DFT results

With DFT (r2SCAN), we obtain for MgHgC4N4S4 (space group I-4) (on the lattice of CdHgC4N4S4) an average distance from each atom to its closest neighbor of 1.467 Å and a ⟨d⟩ from the Mg site to its 4 NNs of 2.039 Å.